First-principles data

At the r²SCAN level, Na2Ca2OsO6 [C2/m] shows a minimum Os–O interatomic distance of 1.93 Å, a minimum Ca–O interatomic distance of 2.30 Å and a minimum Na–O interatomic distance of 2.34 Å. At the r²SCAN level, CaRuSi3 [I4mm] shows an average QTAIM charge of Ca of 1.38 e, an average QTAIM charge of Ru of -1.54 e and an average QTAIM charge of Si of 0.05 e. According to r²SCAN, FePd6Au3 [P21/m] has a product of resistivity and electron mean free path along the least favourable axis of 16.9 ×10⁻¹⁶ Ω m² and a current spin polarisation P of 56 %. At the r²SCAN level, Zr4MnBi2 [I4/mcm] shows a magnitude of CQ(Mn) of 7.81 MHz, a highest zero-field quadrupole resonance frequency of the Mn nuclei of 2.34 MHz, a Vzz(Bi) of 19.7 ×10²¹ V/m², an asymmetry parameter η of the Bi EFG tensor of 0.32, a magnitude of CQ(Bi) of 201 MHz and a highest zero-field quadrupole resonance frequency of the Bi nuclei of 33.2 MHz. At the r²SCAN level, SrPbF6 [Fm-3m] shows an energy above the hull (EAH) of 33 meV per atom, a cohesive energy (E_coh) of 4.14 eV atom⁻¹, a ρ of 3.79 g cm⁻³ and a ΔHf (incl. SOC) of -2.866 eV atom⁻¹. According to r²SCAN, MgHfMoO6 [P42nm] has an average QTAIM charge of Mg of 1.77 e, an average QTAIM charge of Hf of 2.74 e, an average QTAIM charge of Mo of 2.94 e and an average QTAIM charge of O of -1.24 e. At the r²SCAN level, La3Rh2IrSn3 [P-62m] shows a calculated Eg (with SOC) of 0.00 eV. According to r²SCAN+U+rVV10, FeNpI6 [P-31m] has a normalized first moment of the occupied I 5p projected density of states about the VBM of -1.68 eV.